DFT results

DFT-HSE06 run on ferroelectric TaLiO3 [No. 161], cobalt dopant on a lithium site finished: nearest-neighbour distance dNN of Co (neighbour: O), charge +2 = 1.87 Å, displacement of Co from the lattice site in charge state +2 = 0.17 Å, nearest-neighbour distance dNN of Co (neighbour: O), charge +1 = 2.04 Å, displacement of Co from the lattice site in charge state +1 = 0.06 Å, nearest-neighbour distance dNN of Co (neighbour: O), charge 0 = 2.16 Å, displacement of Co from the lattice site in charge state 0 = 0.30 Å
DFT-HSE06 run on Co on W's site beside O on Se's site in free-standing monolayer 2H-WSe2 (remark: such sites, shapes and spins missed their lab check) finished: d_min(Co–O) in charge state 0 = 2.17 Å, Bader charge on Co (q = 0) = 0.85 e, d_min(O–W) in charge state 0 = 1.98 Å, Bader charge on O (q = 0) = -1.15 e, net spin magnetic moment (q = -1) = 4 μ_B, d_min(Co–O) in charge state -1 = 2.20 Å